hydroxylated (-111) face of monoclinic-phase HfO2 with singly coordinated OH at 2.3 nm⁻² and bridging OH at 2.3 nm⁻², band of the Hf-O stretch of OH bonded to Hf (one mode per cell) at the reacting site before the step O-H* + SiH3(NSi2H6) → O-SiH3* + disilazane, 1.3 nm² surface cell; r²SCAN+rVV10 (remark: such values missed their lab check in r2SCAN+rVV10; less sure, as it couples to atoms that were held); harmonic wavenumber: 540 cm-1
Zn cluster with 5 atoms on Ta(110), most stable configuration found, no reaction with the surface; PBEsol (remark: the same calculation in r2SCAN+rVV10 missed its lab check); binding energy per atom against isolated adatoms (positive if bound): 0.12 eV; energy to detach one atom as an isolated adatom: 0.19 eV; energy per atom relative to the bulk metal: -0.33 eV; binding energy per atom against free atoms (positive if bound): 1.91 eV; energy to split into adsorbed clusters of 3 and 2 atoms: 0.23 eV
first-order saddle point on the gas-phase protolysis pathway from GeH2F2 + HF to GeHF3 + H2, singlet pathway; ωB97X-D3(BJ); H-H distance (forming bond): 0.96 Å; H-H Mayer bond order (forming bond): 0.47
SiH4* → SiH3* + H* step on PtSi(011) with Si termination, axes b < a < c, and 10.1 F per nm² preadsorbed, supercell area of 1.58 nm²; r²SCAN+rVV10//rev-vdW-DF2 (remark: the same calculation in rev-vdW-DF2 missed its lab check on clean surfaces' barriers; the layer has a lower arrangement that the search missed; the surface itself rearranges; counts from the reactant's rearranged layer; the top may be too high, as its layer is in a higher form than the reactant's; may include a further rebuilding of the surface; the barrier may be too low, as DFT didn't follow the whole path); energy of the transition state relative to the gas-phase reactant: 0.68 eV
SiHCl2 on Si-terminated tetragonal MoSi2(112) with 5.6 preadsorbed I atoms per nm², supercell area of 1.24 nm²; optB88-vdW//rev-vdW-DF2 (remark: the same calculation in rev-vdW-DF2 missed its lab check on clean surfaces; the surface itself rearranges; the layer rearranges into a higher form than its reference, and a lower one may exist; an adsorbed state may be short-lived; the search may have missed a lower arrangement of the layer); change in adsorption energy from the clean surface (positive if weaker): 1.10 eV
Ni3Si (space group Pm-3m), Ge on Si's site; RPBE on r²SCAN geometries (remark: not checked against measurements); solution energy (against bulk Ge and bulk Si): 0.70 eV
dangling bond on an In atom bonded to two P and one O, close to the interface of In-terminated InP(001) with Al2O3, 0.4 Å into the InP from interface 2, the lower cation-terminated (001) face of InP against Al2O3, total charge +1, reaction: In-H + H on an anion → bare In + H2; r²SCAN + transition-state theory with a kT/h prefactor (remark: one path at one site in one model; not checked against measurements); log10 of the zero-point-corrected forward rate per second (at 125 °C): 5.5; log10 of the zero-point-corrected forward rate per second (at 400 °C): 8.8; log10 of the zero-point-corrected reverse rate per second (at 125 °C): 8.8; log10 of the zero-point-corrected reverse rate per second (at 400 °C): 10.7
(2×1)-reconstructed Ge(100) carrying one I on every dimer atom, etch step (*Ge)2(*GeI)GeI + H2O(g) → (*Ge)2GeI(OH) + *GeHI (H2O breaking the Ge-Ge dimer bond), 1.28 nm² supercell; transition-state theory on rev-vdW-DF2//r²SCAN+rVV10 (remark: r2SCAN+rVV10 missed its lab check on barriers); log10 of the rate of crossing the barrier in s⁻¹ (from the gas at 1 Torr, per free site, 25 °C): -27.5; log10 of the rate of crossing the barrier in s⁻¹ (from the gas at 1 Torr, per free site, 250 °C): -14.8; log10 of the rate of crossing the barrier in s⁻¹ (from the gas at 1 Torr, per free site, 600 °C): -7.8; log10 of the rate constant of crossing the barrier in s⁻¹ (from the adsorbed state, 25 °C): -20.6
amorphous InGaZnO_x (In/Ga/Zn molar ratio 2/1/2), O atom (bonded to 1 In, 1 Ga and 1 Zn at 1.82 to 2.17 Å), quenched, defect-free, sample ID 5; HSE06 on r²SCAN geometries (remark: such values missed their lab check; a learned potential made the glass); quadrupole coupling C_Q of ¹⁷O: 5.50 MHz
(Sr, Zr) co-doped layered hexagonal AlN with 4.17% Sr and 4.17% Zr on the cation sites, layers held flat, relaxed lattice parameters and positions (zero stress), one Al44Sr2Zr2N48 SQS, no configurational averaging; r²SCAN+rVV10 (remark: the same calculation in HSE06 missed its lab check); theoretical band gap (counting any defect levels): 2.68 eV
TiSi (space group #62), niobium diffusion by exchange with a vacancy, on the Ti site, paired with a V_Ti, axes b < c < a; RPBE on r²SCAN geometries (remark: not checked against measurements); solute-vacancy binding energy (positive if they attract): 0.10 eV
clean (101)-oriented anatase-type TiO2 surface, surface O atom (bonded to 2 Ti, and to Si of the adsorbate; 0.2 Å above the adsorbate-free surface's top heavy atom) beside reacted SiH2I2 (split into H2ISi (on O and Ti) and I (on Ti)), adsorbate coverage of 0.86 per nm²; PBEsol ΔSCF on r²SCAN+rVV10 geometries (remark: its lab check passed, but had no case like this; other products may be lower); core-level O 1s binding energy (from the vacuum level of the adsorbate-free surface, calibrated to one measured line): 536.65 eV; core-level O 1s binding-energy shift (relative to the substrate's own line): 0.99 eV
rock salt GaN with Li on 2.08% of the cation sites and Si on 4.17% of the cation sites, stress-free, one quasi-random Ga45Si2LiN48 cell; r2SCAN (remark: not checked against measurements); lattice constant a: 4.208 Å
clean m-ZrO2(001), etch step ClF3(g) → ClF (near the surface, with no covalent bond to it) + 2 F (each on 2 Zr), with the surface's O-Zr and O-O formed (ClF3 breaking its Cl-F bond), 1.07 nm² supercell; ωB97M-V//r²SCAN+rVV10 (remark: not checked against measurements; other bonds change too; the surface is metastable, as it has a lower form); reaction energy (from the separated reactants to the product): -4.79 eV
amorphous Ga-Zn mixed oxide with a molar Ga-to-Zn ratio of 1:5, Zn atom (neighbours O at 1.86, 1.95, 1.96 and 2.10 Å; nearest metal Zn at 2.62 Å; 2.49 Å from the defect) at interstitial H (charge +1; as a hydroxyl; nearest metals Zn at 2.4 Å, Zn at 2.5 Å, Zn at 2.6 Å, Zn at 2.8 Å and Zn at 2.8 Å); LAK ΔSCF on r²SCAN geometries (remark: not checked against measurements; a learned potential made the glass; without the cell's charged background, about 0.2 eV higher per unit of positive charge); core-level Zn 2p binding-energy shift (relative to its element's mean in the defect-free film): -0.38 eV
Ni2Si (space group Pnma), He trapped at a vacancy of Si, He next to 10 Ni; r²SCAN+rVV10 on rescaled r²SCAN geometries (remark: not checked against measurements); binding energy of interstitial He to the vacancy (positive if they attract, without zero-point energy): 2.73 eV; binding energy of interstitial He to the vacancy (positive if they attract, with zero-point energy from r2SCAN): 2.78 eV
ZrC (space group Fm-3m), in shear on (111) along [11-2], other stresses relaxed; r2SCAN; volume change (at 1.4% shear strain): 0.0 %; volume change (at 3.5% shear strain): 0.1 %; volume change (at 7% shear strain): 0.4 %; volume change (at 10.5% shear strain): 0.9 %; volume change (at 14% shear strain): 1.7 %
CH2CHC* → CHCHC* + H* on the Al-terminated Ni2Al3(10-11) surface; RPBE//rev-vdW-DF2; activation barrier from the adsorbed reactant: 1.12 eV
HfZrO4 (space group #65), Se_O, site 4j, neighbors 2 × Hf + 1 × Zr, mean distance 2.10 Å; DD-RSH-CAM; distance from the Se atom to its nearest neighbour, O (charge +6): 1.65 Å; displacement of the Se atom from the lattice site (charge +6): 1.75 Å; distance from the Se atom to its nearest neighbour, O (charge +4): 1.73 Å; displacement of the Se atom from the lattice site (charge +4): 1.68 Å; distance from the Se atom to its nearest neighbour, Zr (charge 0): 2.50 Å; displacement of the Se atom from the lattice site (charge 0): 0.70 Å
an O vacancy with added F near the interface of amorphous HfO2 on amorphous SiO2, 2.7 Å into the amorphous HfO2 from interface 1; r2SCAN (remark: one site in one model; includes a wider rearrangement of the stack; a lower structure may be missing; not checked against measurements); binding energy (positive if bound) relative to a free F atom (Fermi level at the VBM of amorphous HfO2): 3.62 eV; binding energy (positive if bound) relative to a free F atom (Fermi level at mid-gap of amorphous HfO2): 5.84 eV
decomposition of Zr(C2H4)Br3* to ZrBr3* + C2H4* on D0₂₃-structured (I4/mmm) ZrAl3(110) with Al termination; harmonic transition-state theory on rev-vdW-DF2 (remark: this method missed its lab check on barriers); log10 of the forward rate constant in s⁻¹ (200 °C): 3.8; log10 of the forward rate constant in s⁻¹ (300 °C): 5.5; log10 of the forward rate constant in s⁻¹ (400 °C): 6.6; log10 of the backward rate constant in s⁻¹ (300 °C, per site at unit coverages): 9.3
O vacancy near the polar 4H-SiC/SiO2 interfaces (model 3), in a-SiO2 0.8 Å from interface 1, the Si-face 4H-SiC(0001)/a-SiO2 interface; HISS (remark: one site in one model; shallow levels aren't counted); stable charge with the Fermi level at the VBM of 4H-SiC: 2 e; stable charge with the Fermi level at the CBM of 4H-SiC: 0.00 e
the reaction Ir(EtCp)(cod)* → Ir(cyclo[C(CHCH3)CHCHCHCH])(cod)* + H* on Ir(211) precovered with 1.1 (EtCp) per nm², 1.82 nm² cell, cod: 1,5-cyclooctadiene; r²SCAN+rVV10//rev-vdW-DF2 (remark: the same calculation in rev-vdW-DF2 missed its lab check on clean surfaces' barriers; the layer rearranges into a higher form than its reference, and a lower one may exist; an adsorbate's ring lies on the surface, and has nearly left its metal; the search may have missed a lower arrangement of the layer); activation barrier from the adsorbed reactant: 0.73 eV
amorphous silicon oxycarbide with 9% C and no H (modelled as Si42C10O64), reaction Si-O + CH3OH → Si-OCH3 + H-O of one molecule with one Si-O bond, at one 1.67 Å bond picked for a low transition state, with the attacked Si bonded to 4 O, and the leaving O to 2 Si at an angle of 133° to the bond; transition-state theory on r²SCAN+rVV10 (remark: not checked against measurements; the glass is a bond-switching model; other bonds change too; may be several orders of magnitude too high; includes the molecule's move from another atom, where it may react more easily; no tunnelling or back reaction); log10 of the rate constant in s⁻¹ (once the molecule is beside the bond, 25 °C): 5.6
amorphous In-Ga oxide (In:Ga = 1:5), O atom (bonded to 3 Ga; 3.04 Å from the defect) at interstitial H (charge -1; as a hydroxyl; nearest metals Ga at 2.2 Å, In at 2.6 Å, Ga at 2.8 Å, Ga at 2.8 Å and Ga at 3.1 Å); r2SCAN (remark: not checked against measurements; a learned potential made the glass; metals trap two of the electrons, and in HSE06 such forms are almost never as stable as charge +1; includes a lasting rearrangement of the glass; without the cell's charged background, about 0.2 eV higher per unit of positive charge; with the core hole its sign may differ); initial-state O 1s binding-energy shift (relative to its element's mean in the defect-free film): -0.59 eV; initial-state O 1s binding-energy shift (relative to the same atom without the defect): -0.48 eV
amorphous In-Zn mixed oxide with a molar In-to-Zn ratio of 1:3, O atom (bonded to 4 Zn at 1.92 to 2.16 Å), quenched, defect-free, sample ID 5; HSE06 on r²SCAN geometries (remark: such values missed their lab check; a learned potential made the glass); quadrupole coupling C_Q of ¹⁷O: -2.87 MHz
Pd at the Cu(111)/Ta-terminated rock-salt TaN(111) coincidence interface, 0.72 nm² of interface per solute atom, surface cell ratio 13:9, relative rotation 13.9°, residual TaN strain -2.3% / -2.3%; RPBE (remark: the same calculation in r2SCAN missed its lab check; an idealized interface, with no sites tried inside the TaN; the partner has distorted; the conductor would break within itself first); Rice-Wang change in the work of separation per solute atom (negative if embrittling) (solute on the Cu fracture surface): 0.00 eV
Gd in place of Hf at the 180° domain wall on (110) in polar orthorhombic (Pca21) HfO2, with the tetragonal pattern reversed and the polar layers in register, charge -1, defect at (0, 0, 0) of the non-polar parent's cell, one defect per 73 Å² of wall, wall moving with oxygen crossing the cation plane; LDA on r²SCAN+rVV10 geometries (remark: not checked against measurements; depends on the cell's width); barrier for the same area of wall without the defect: 0.271 eV
reaction Zr(N(CH3)2)3(Cp)* → Zr(N(CH3)2)3* + (Cp)* on Si-terminated ZrSi2(021) (axes c < a < b); rev-vdW-DF2 (remark: this method puts whole depositions too far uphill); reaction energy (each species adsorbed separately): -0.63 eV
Ta(CH3O)4(NH)* + H* → Ta(CH3O)3(NH)* + CH3OH* on the N-terminated ε-TaN(10-11) surface; rev-vdW-DF2 (remark: this method missed its lab check; only an estimate, as no saddle converged); activation barrier from the separately adsorbed reactants: 1.29 eV
vacancy-mediated diffusion of substitutional Si paired with a vacancy on the Al sublattice along the Σ3 (112)[1-10] symmetric tilt boundary of CsCl-type RhAl; r2SCAN (remark: not checked against measurements); migration barrier (along [1-10]): 1.94 eV; migration barrier (along [11-1]): 2.43 eV; migration barrier in the easiest direction minus the bulk's: -0.42 eV; migration barrier in the easiest direction minus the bulk's, plus the segregation energy: -0.40 eV
clean NiAl(110) slab, N atom (bonded to 2 C and Hf, and to Al of the surface) of intact adsorbed HfCp(NMe2)3, adsorbate coverage of 1.08 per nm²; r²SCAN ΔSCF on r²SCAN+rVV10 geometries (remark: not checked against measurements); initial-state part of the N 1s shift (relative to N bonded to 2 C and Hf in gaseous HfCp(NMe2)3, a mean over 3 such atoms, after adding the adsorbate-free surface's work function): 2.48 eV